Q: What does PET-MAD-S 1.6 (machine-learned potential) give for In2NAs (space group P3m1)?
A: The formation energy is -0.01 eV per atom.